Simulation summary

Nb₃MoCo₈ (P3m1, No. 156)
functional: PET-OMat-S (machine-learned potential)
bulk modulus B: 195 GPa

LaAg2Zn2, (100) film, about 8 Å thick (on the ordered crystal's own axes), with Au for the outermost Ag
functional: r²SCAN
electronic density of states near the Fermi level (within about 0.2 eV): 0.572 states/eV per atom